Simulation summary

crystal	case	method	remark	lower limit of log10 of the uptake rate on oxidized Ru over that on SiOCH at 150 °C	lower limit of log10 of the uptake rate on oxidized Ru over that on SiOCH at 250 °C	lower limit of log10 of the uptake rate on oxidized Ru over that on SiOCH at 350 °C	upper limit of log10 of the uptake rate on oxidised Ru over that on SiOCH at 150 °C	upper limit of log10 of the uptake rate on oxidised Ru over that on SiOCH at 250 °C	upper limit of log10 of the uptake rate on oxidised Ru over that on SiOCH at 350 °C
disordered RuO2 layer on Ru(0001), with 3.8 OH per nm² (a model of ruthenium's native oxide) versus methylated amorphous SiO2 (a model of SiOCH), with 2.8 Si-CH3 and 1.4 OH per nm²	initial uptake of bis(ethylcyclopentadienyl)ruthenium with no inhibitor, precursor partial pressure 10 Pa	transition-state theory on rev-vdW-DF2//r2SCAN+rVV10 (no better than guessing on published processes)	this method missed its lab check on sticking probabilities; first steps on ideal surfaces, not a film's selectivity; one patch of a glass that a learned potential made; the limits are for a further step that takes 1 s or no time; the slab may have a lower form; this approach missed its lab check on selectivity; uptake on SiOCH may be too high; uptake on oxidised Ru is rough	16.8	13.3	8.3	19.8	15.1	12.0